DFT results

When MnZr3O (Cmcm) is calculated with DFT (PBEsol), the density of states within about 0.2 eV of the Fermi energy is 0.705 states/eV per atom, the G_Hill is 86.52 GPa, the VRH Young's modulus is 221.5 GPa, the Poisson's ratio from the Hill-averaged bulk and shear moduli is 0.280, the longitudinal wave speed c_L in a polycrystal is 6.232 km s⁻¹ and the speed of sound (shear waves, polycrystal) is 3.444 km s⁻¹.

We ran PBEsol+DMFT on Mn2Fe2Co3 (Cm) and found that its long-time d-shell moment in the paramagnet (maximum over sites) is 1.889 μ_B and its maximum equal-time d-shell moment is 2.644 μ_B.